Crystal; Symmetry; Case; Method; Remark; Result
Ta₄Mn; I4/m; (110) surface plane, 15.3 Å slab; HSE06; -; calculated E_gap 0.00 eV
V₂Ni₃; Cmcm; (001) surface plane, 8.2 Å slab; PET-OMat-S (machine-learned potential); -; E_surf 2.36 J/m²
Pb2CdSnSe4; R-3m; neutral Cu interstitial, 32-atom cell, from the pure elements; LDA; doubtful: it includes the strain energy of another functional's geometry; E_form 0.55 eV
Ta5As2P3; P-6m2; -; HSE12; -; N(E) within ~0.4 eV of EF 0.100 states/eV per atom
Ca8Y; I4/mmm; (001) surface, 8.2 Å film; LDA; -; N(E) within ~0.2 eV of EF 1.537 states/eV per atom
Zr₃Zn₃N; Fd3̄m; Si atom occupying a Zn lattice site (12-fold site), site fraction 1/12; PBEsol; -; N(E) within ~0.4 eV of EF 0.620 states/eV per atom
RuAgSn₄; Fmmm; -; r2SCAN+SOC; -; N(E) within ~0.4 eV of EF 0.356 states/eV per atom
WTi2O6; P-31m; (10-10) surface, 17.2 Å film; r2SCAN; -; "mean NN distance 1.939 Å; film thickness measured between the outermost atomic centers 15.68 Å; smallest interatomic separation 1.874 Å"
KIBr2; R-3m; -; HSE06; -; "calculated largest energy gap near the Fermi level 3.038 eV; calculated gap between the highest occupied and lowest unoccupied levels 3.038 eV"
Mg2Hg2SeS3; Pm; -; r2SCAN; -; Debye temperature (elastic) 208.4 K
ZrTiPd₁₄; P4/mmm; neutral Pd vacancy (site 5 of 5), 32-atom cell, μi = μi(pure element); r2SCAN; -; E_form 1.60 eV
Pt₅Cu₇; P3m1; Ga atom occupying a Pt lattice site (site 2 of 5), 20% Ga substitution; r2SCAN+SOC; -; N(E) within ~0.4 eV of EF 0.438 states/eV per atom
rhombohedral LaGaO₃; R3̄c; neutral Ga vacancy, 30-atom cell, μi = μi(pure element); PBEsol+D3; doubtful: it includes the strain energy of another functional's geometry; E_form 9.10 eV
FeNi₆; I4/mmm; -; MACE-MPA-0 (machine-learned potential); -; E_f -0.02 eV/atom
La2Ni4GeP3; Cmm2; As substituting for P (site 3 of 3), 1 in 9; r2SCAN; -; "a-axis length 5.727 Å; cell parameter along the b axis 5.735 Å; c 9.777 Å; ⟨dNN⟩ (dopant site, 5-fold coordination) 2.473 Å; volume change per atom 0.831 %"
HfTiRh₆; P4/mmm; Na atom occupying a Hf lattice site, site fraction 1/4; r2SCAN; -; N(E) within ~0.4 eV of EF 0.863 states/eV per atom
Ti₄GaGe₇; C2; Al atom occupying a Ge lattice site (site 1 of 5), site fraction 1/28; r2SCAN+rVV10+SOC; doubtful: it includes the strain energy of another functional's geometry; substitutional energy 0.04 eV
Sr3Al2Ge2; Immm; -; PBEsol; -; calculated E_gap 0.00 eV
Sr₂LaAg₆; P6/mmm; -; PBEsol; -; E_f -0.24 eV/atom
Zr₅C₄N; Immm; (010) surface plane, 9.3 Å slab; r2SCAN; -; E_surf 1.70 J/m²
TaMo₃S₇Se; P3m1; P atom occupying a Se lattice site, site fraction 1/4; PET-OMAD-S (machine-learned potential); doubtful: it includes the strain energy of another functional's geometry; substitutional energy 0.94 eV
Zn₃Se₂Te; C222; neutral Zn vacancy (next to 3 Se and 1 Te), 24-atom cell, μi = μi(pure element); AM05; doubtful: it includes the strain energy of another functional's geometry; E_form 2.73 eV
SrMg₂Au₄Al; R3̄m; (101̄0) surface plane, 3.9 Å slab; r2SCAN; -; "mean NN distance 2.668 Å; film thickness measured between the outermost atomic centers 4.047 Å; smallest interatomic separation 2.532 Å"
InAl5P3As3; P3m1; Sn substituting for Al (site 4 of 5), 6.67% Sn; HSE06; -; N(E) within ~0.4 eV of EF 0.164 states/eV per atom